Simulation summary

## Cu12Ga (space group R-3)
r²SCAN results
D_calc: 9.14 g/cm^3
energy relative to competing phases: 2 meV atom⁻¹
E_coh per atom: 3.84 eV per atom
density of states at the Fermi level: 0.28 per eV per atom

## TaNi6Be (space group Fm-3m)
r²SCAN results
D_calc: 10.19 g/cm^3
energy relative to competing phases: 90 meV atom⁻¹
E_coh per atom: 5.16 eV per atom
density of states at the Fermi level: 0.47 per eV per atom

## Pb₈Te (space group I4/mmm, #139)
r2SCAN+rVV10 results
D_calc: 10.81 g/cm^3
energy relative to competing phases: 98 meV atom⁻¹
E_coh per atom: 3.05 eV per atom
density of states at the Fermi level: 0.51 per eV per atom

## Re₂TaC₂ (space group P6₃/mmc, #194)
r²SCAN results
D_calc: 16.71 g/cm^3
energy relative to competing phases: 158 meV atom⁻¹
E_coh per atom: 7.83 eV per atom
density of states at the Fermi level: 0.32 per eV per atom

## Gd₅Sr₂Sb₃Te₄ (space group I4/mmm, #139)
r²SCAN results
D_calc: 6.75 g/cm^3
E_coh per atom: 4.48 eV per atom
density of states at the Fermi level: 0.331 per eV per atom

## Ga₅Ru₂Ba (space group C2/m, #12)
r²SCAN results
D_calc: 6.72 g/cm^3
energy relative to competing phases: 27 meV atom⁻¹
E_coh per atom: 4.07 eV per atom
density of states at the Fermi level: 0.29 per eV per atom

## MoAl₃O₆ (space group R3, #146)
r2SCAN+U results
D_calc: 4.82 g/cm^3
energy relative to competing phases: 73 meV atom⁻¹

## ordered Sn₀.₅Ge₀.₅O₂ (space group P2/c, #13)
r²SCAN results
D_calc: 6.77 g/cm^3
energy relative to competing phases: 35 meV atom⁻¹
E_coh per atom: 4.89 eV per atom